Computed values

[ωB97M-V/SMD//B3LYP-D4] the aqueous cleavage of the Si-C bond of SiF3-CH2NH2 (a cluster model of a low-k film, as made or after a plasma) by HF, 3 further explicit waters, etchant at 1 mol/L, associative path (remark: this method missed its lab check): ΔE_elec of the product complex vs. separated reactants = -241.8 kJ/mol
[ωB97M-V/SMD//B3LYP-D4] breaking of the Si-N bond by HF2⁻(aq) in SiN_x modeled as the cluster Si(NH2)2(OH)-NHSiH3, no explicit water beyond the model, etchant concentration 1 mol·L⁻¹, associative mechanism (remark: this method missed its lab check; with so few waters the separated reactants lie too high, so the etchant seems too reactive): ΔE_elec of the product complex vs. separated reactants = -92.5 kJ/mol